| Compound | Symmetry | Method | Result |
|---|---|---|---|
| orthorhombic ZrGa<sub>3</sub>Al<sub>2</sub> | Cmmm | r2SCAN meta-GGA | absorption cross section per particle volume (C<sub>abs</sub>/V) for a small sphere immersed in water, 400 to 700 nm 8.5 μm²/μm³; absorption cross section per particle volume (C<sub>abs</sub>/V) for a small sphere immersed in water, 700 to 1350 nm 3.2 μm²/μm³ |
| monoclinic Ge(BF<sub>4</sub>)<sub>2</sub> | C2/m | r2SCAN+rVV10 | distance between the nearest boron and fluorine atoms 1.38 Å; distance between the nearest germanium and fluorine atoms 2.29 Å |